Computed values

According to r2SCAN, Sc5Ga2Bi [I4/mcm] has a net magnetic moment μ of 0.25 μB/atom.

According to r2SCAN, Ba8Ga7 [P2_13] has a net magnetic moment μ of 0.00 μB/atom.

At the r2SCAN level, VCoNi2 [P4/mmm] shows a net magnetic moment μ of 0.03 μB/atom.

According to r2SCAN+rVV10, C4H8Cl4O2Re [C2/c] has a net magnetic moment μ of 0.00 μB/atom.

According to r2SCAN+U, MgMn3CrO8 [C2/m] has a net magnetic moment μ of 0.54 μB/atom.

At the r2SCAN+U level, MnSnGeO5 [C2/c] shows a net magnetic moment μ of 0.00 μB/atom.

According to r2SCAN, Sr2Ru2O7 [Fd-3m] has a net magnetic moment μ of 0.02 μB/atom.

At the r2SCAN level, Ca2NiPd4Ge3 [P-4m2] shows a net magnetic moment μ of 0.00 μB/atom.

At the r2SCAN level, MgZrCoPt [F-43m] shows a net magnetic moment μ of 0.00 μB/atom.

According to r2SCAN, GdLuV2O8 [I-4m2] has a net magnetic moment μ of 0.58 μB/atom.

According to r2SCAN, BaCoSi2 [R-3m] has a net magnetic moment μ of 0.00 μB/atom.

At the r2SCAN+rVV10 level, OsBr6Cl2 [P2_1/c] shows a net magnetic moment μ of 0.00 μB/atom.